Computed values

1. bismuth-doped InP (F-43m) with a dopant concentration of 6.1×10²⁰ atoms/cm³ (3.12% of the phosphorus replaced), neutral impurity under periodic boundary conditions, site-symmetry group -43m, cell constrained to the undoped r2SCAN+rVV10 lattice: DFT (r2SCAN) (remark: not checked against measurements) mean radius R1 of the first coordination shell of Bi 2.784 Å, shift of Bi away from its nominal lattice site 0.00 Å, average nearest-neighbor distance of the replaced atom in the undoped crystal 2.549 Å